With HSE06 on a learned potential's paths, we obtain for Al diffusion via vacancies in ordered In₀.₈₇₅Al₀.₁₂₅As in F4̄3m, no. 216 (ion charge: 3, path: the easiest) a migration energy for hops restricted to the diffusing species' own sites of 4.18 eV.
With r2SCAN+rVV10 on a learned potential's paths, we obtain for Zn diffusion via vacancies in ordered Cd₀.₅Zn₀.₅Se in P4̄m2, no. 115 (ion charge: 2, path: the easiest) a migration energy for hops restricted to the diffusing species' own sites of 1.29 eV.
Calculations on In diffusion via vacancies in ordered In₁.₇₅Ga₀.₂₅O₃ in C2/c, no. 15 (ion charge: 3, path: the easiest) with r2SCAN on a learned potential's paths yield a migration energy for hops restricted to the diffusing species' own sites of 2.09 eV.
With HSE06 on a learned potential's paths, we obtain for Mg diffusion via vacancies in ordered Mg₀.₁₂₅Zn₀.₈₇₅Se in F4̄3m, no. 216 (ion charge: 2, path: the easiest) a migration energy for hops restricted to the diffusing species' own sites of 2.12 eV.